DFT results

compound  space group  system  method  remark  result
WSi2  I4/mmm  free-standing 2.27 nm thick (110) film, 10 atomic layers  PBEsol on rescaled r²SCAN geometries  -  DOS at E$_F$ 0.315 states/(eV atom)
Os$_2$Al$_3$ in the amorphous state  -  rapidly cooled from the liquid state  PBEsol  a learned potential made the glass  DOS at E$_F$ 0.45 states/(eV atom); energy above the I4/mmm crystal 0.312 eV/atom
cubic Al  Fm-3m, #225  freestanding (111) thin film (t = 0.69 nm), number of atomic layers N = 3  r2SCAN  -  DOS at E$_F$ 0.390 states/(eV atom)
hexagonal Pd$_2$Si  P-62m, #189  Si randomly substituted for Pd, Pd-site fraction 9%, overall site fraction 5.8/100  LDA on PBEsol geometries  many defects may have changed form on relaxing; a cell changed shape, which a film might not allow  DOS at E$_F$ 0.26 states/(eV atom)
CuAl2  I4/mcm  free-standing 1.35 nm diameter [100] nanowire, 60 atoms per repeat, as Al40Cu20  PBEsol on rescaled r²SCAN geometries  partly reconstructed from the ideal cut  DOS at E$_F$ 0.465 states/(eV atom)
tetragonal Al$_3$Zr  I4/mmm, #139  randomly located aluminum vacancy defects (V_Al), D0₂₃-type, 5.8 in every 100 lattice sites, corresponding to 8% of the aluminum sites  PBEsol  -  DOS at E$_F$ 0.38 states/(eV atom)
hexagonal TaN  P-6m2, #187  C randomly substituted for N, N-site fraction 6%, overall site fraction 2.9/100  r²SCAN on PBEsol geometries  -  DOS at E$_F$ 0.17 states/(eV atom)
orthorhombic NiSi  Pnma, #62  B randomly substituted for Si, Si-site fraction 12%, overall site fraction 6.2/100  LDA on PBEsol geometries  a cell changed shape, which a film might not allow  DOS at E$_F$ 0.26 states/(eV atom)
cubic RhAl  Pm-3m, #221  freestanding (111) thin film (t = 1.12 nm), 13-atomic-layer slab with two Al-terminated surfaces  PBEsol on rescaled r²SCAN geometries  -  DOS at E$_F$ 0.469 states/(eV atom)
orthorhombic TiSi$_2$  Fddd, #70  randomly distributed O interstitials, 2.9 for every 100 atomic sites of the perfect crystal  r²SCAN on PBEsol geometries  the interstitials may not be on their most stable site  DOS at E$_F$ 0.32 states/(eV atom)
tetragonal TiAl  P4/mmm, #123  free-standing [110] nanowire (d = 0.6 nm), indices of the four-atom cell, 5 atoms per repeat, as Al3Ti2  r2SCAN  magnetic here, unlike the bulk, perhaps spuriously; another spin state competes  DOS at E$_F$ 0.683 states/(eV atom)
cubic PtAl  P2$_1$3, #198  freestanding (100) thin film (t = 1.71 nm), 14 atomic layers, both surfaces Al/Pt-terminated and cleaved 0.92 Å above the next Al/Pt layer  PBEsol + non-self-consistent spin-orbit coupling on rescaled r²SCAN geometries  -  DOS at E$_F$ 0.171 states/(eV atom)